Simulation summary

A (001)-oriented surface of Mg-Pd-Au compound Mg8PdAu2 [Immm] (film thickness 18.7 Å) was studied in v2-sregTM, where its work function equals 3.90 eV. Ta substituting for W (next to 6 Se) in a sheet of W2Mo3S2Se8 (25% Ta) was studied in WC, where its work function equals 5.41 eV. A (101)-oriented surface of ordered Ta0.8Nb0.2W [P4/mmm] (film thickness 9.4 Å) was studied in SG4, where its work function equals 3.91 eV. Within HSE06, a (001)-oriented surface of Pt-Cu-Zn compound Pt5Cu6Zn [Immm] (film thickness 17.1 Å) is found to have a work function of 5.10 eV. Within HSE06, a (100)-oriented surface of Ru-Sn compound RuSn2 [I4/mcm] (film thickness 12.7 Å) is found to have a work function of 4.31 eV. Within r²SCAN, a (001)-oriented surface of Sr-Mg-Au compound SrMgAu [Pnma] (film thickness 8.9 Å) is found to have a work function of 2.47 eV. A (101)-cut slab of Zr-Ga compound Zr5Ga3 (ca. 7 Å thick) was studied in PBEsol, where its work function equals 3.76 eV. Within PBEsol, a (101)-oriented surface of Ba-Ca-Ga compound BaCaGa [P4/nmm] (film thickness 17.2 Å) is found to have a work function of 2.43 eV. A (100)-oriented surface of Zr-Zn compound Zr2Zn3 [P4/mbm] (film thickness 9.7 Å) was studied in HSE06, where its work function equals 3.23 eV. A (010)-oriented surface of calcium silver gallium nitride Ca2AgGaN [P2_1/m] (film thickness 5.4 Å) was studied in HSE06, where its work function equals 2.88 eV. Within BEEF-vdW, a (110)-oriented surface of Mg-Zn-Ga compound Mg2Zn3Ga4 [Fmmm] (film thickness 8.8 Å) (remark: doubtful: the cells may differ in a second way, such as a distortion that only some of them made, so their differences needn't come from the stated change) is found to have a work function of 4.10 eV. Within HSE06, a (001)-oriented surface of titanium arsenide TiAs [P2_13] (film thickness 7.5 Å) (remark: doubtful) is found to have a work function of 3.97 eV. A (10-10)-cut slab of Nb-Co-Sn compound Nb2Co3Sn (roughly 9 angstroms thick, using the ordered phase's crystallographic axes, outermost cobalt atoms replaced by rhodium) was studied in HSE03+SOC, where its work function equals 4.40 eV. Within PBEsol, the (010) surface of Hf3Pd2NiGaAl2 [Amm2] (18.2 Å film) is found to have a work function of 4.15 eV. A (110)-oriented surface of Nb-V-Mn compound NbVMn2 [P4/mmm] (film thickness 8.3 Å) was studied in r²SCAN (remark: doubtful), where its work function equals 4.38 eV. A (010)-oriented surface of Hf-Pd-Zn compound HfPd6Zn5 [Cmmm] (film thickness 18.1 Å) was studied in HSE12, where its work function equals 4.17 eV. A (100)-oriented surface of Sr-Hf-Pt compound SrHfPt [P4/nmm] (film thickness 11.7 Å) was studied in r²SCAN, where its work function equals 3.12 eV. Within PBEsol, a (001)-cut slab of Ti-Ni compound Ti3Ni (ca. 8 Å thick) is found to have a work function of 4.04 eV. Within HISS+SOC, the (100) surface of LaScP [I4/mmm] (4.2 Å film) is found to have a work function of 2.86 eV. The (100) surface of NbAs2 [C2/m] (8.1 Å film) was studied in SCAN, where its work function equals 4.75 eV. Within vdW-DF3-opt1, a (101)-oriented surface of La-Ni-Ga compound La2NiGa10 [I4/mmm] (film thickness 12.7 Å) is found to have a work function of 4.25 eV. The (111) surface of PtCu3 [Pm-3m] (4.2 Å film) was studied in PBEsol, where its work function equals 5.16 eV. A (001)-oriented surface of strontium aluminum oxide Sr2AlO4 [I4/mmm] (film thickness 12.4 Å) was studied in HSE06, where its work function equals 4.67 eV. A (110)-oriented surface of Ni-In compound Ni8In [I4/mmm] (film thickness 10.7 Å) was studied in r²SCAN, where its work function equals 4.71 eV.